Calculated properties

With the RPA on the volume (on r2SCAN's orbitals), we obtain for tetragonal Th₃OsC₃ (#123) a V0 (RPA) of 18.65 Å³ per atom.
Calculations on the (10-2) surface of CsBaPO4 (P21/m) with r2SCAN yield a surface energy γ of 0.28 J m⁻².
With r2SCAN+rVV10, we obtain for orthorhombic Mg₃V₂O₈ (#64) a formation energy from the elements of -2.88 eV/atom.
With r2SCAN+rVV10, we obtain for orthorhombic BiIn₂Se₄I (#62) a V/N of 29.6 Å³ per atom.